Simulation summary

[HSE06 ΔSCF on r²SCAN+rVV10 geometries] fluorinated monoclinic HfO2(001) surface with 7.6 bridging F atoms per nm², surface Hf atom (bonded to 5 O and 2 F, and to O of the adsorbate; 1.4 Å below the adsorbate-free surface's top heavy atom) beside adsorbed atomic O, coverage 0.95 per nm² (remark: its lab check passed, but had no case like this; one of several forms of this termination; the surface is metastable, as it has a lower form; its calibration, in a metal, may not carry over; less sure for a transition metal in a compound): BE(Hf 4f7/2) relative to E_vac of the surface prior to adsorption (single-line experimental calibration) = 23.06 eV